[r²SCAN] CsNa(NH2)2 (P3221): formation energy = -0.42 eV/atom
[r2SCAN shifted to the HSE06 gap] Sr5(BO3)3Br (C222_1, no. 20): onset of direct absorption at 1 per μm = 6.54 eV, theoretical onset above band gap = 0.91 eV, onset of direct absorption at 10 per μm = 7.37 eV, direct absorption at 589 nm = 0.00 per μm, efficiency of an ideal solar cell 0.5 μm thick by direct absorption = 0.0 %
[r2SCAN+rVV10] C14H13N3O6 (P2_1, no. 4): nearest neighbours (H–N) = 1.04 Å, nearest neighbours (C–H) = 1.08 Å, nearest neighbours (O–N) = 1.22 Å, nearest neighbours (C–O) = 1.24 Å, nearest neighbours (C–C) = 1.38 Å
[r²SCAN] Sc8AgGa2 (C2/m, no. 12): electrons per atom (filled shells, Sc 3d) = 1.8, band centre from the Fermi level (filled shells, Sc 3d) = -1.12 eV, electrons per atom (filled shells, Ag 4d) = 9.7, band centre from the Fermi level (filled shells, Ag 4d) = -5.51 eV, electrons per atom (filled shells, Ga 4s) = 1.3, band centre from the Fermi level (filled shells, Ga 4s) = -6.61 eV
[r²SCAN] La3Mg2Pd3In (Amm2, no. 38): interband ε2 (0.5 eV) = 88, interband ε2 (0.75 eV) = 50, interband ε2 (1 eV) = 34, interband ε2 (1.25 eV) = 23, interband ε2 (1.5 eV) = 20, interband ε2 (2 eV) = 15
[r²SCAN] V6CrCo (Pm-3, no. 200): plasma frequency = 3.00 eV, rms Fermi velocity = 2.20 ×10⁵ m/s, resistivity times mean free path = 13.0 ×10⁻¹⁶ Ω m²
[r²SCAN] LaY2Sc2 (P4/mbm, no. 127): field gradient Vzz (La) = 19.6 ×10²¹ V/m², field gradient's asymmetry (La) = 0.00, quadrupole coupling size (La) = 97.7 MHz, highest NQR line (La) = 20.9 MHz
[r2SCAN+rVV10] Cs2LiBaBr5 (Cmc2_1, no. 36): electron effective mass = 0.88 m_e